Crystal, Case, Theory, Remark, C_Q (e²qQ/h) of ⁷¹Ga [MHz], EFG asymmetry parameter η
a-InGaZnO4, "Ga atom (bonded to 4 O; 3.50 Å from the defect) at interstitial H (charge -1; as a hydroxyl; nearest metals Zn at 2.3 Å, Zn at 2.5 Å, Ga at 2.6 Å, Zn at 2.6 Å and Ga at 2.7 Å)", r²SCAN, "such values missed their lab check; a learned potential made the glass; metals trap two of the electrons, and in HSE06 such forms are almost never as stable as charge +1", -19.1, 0.23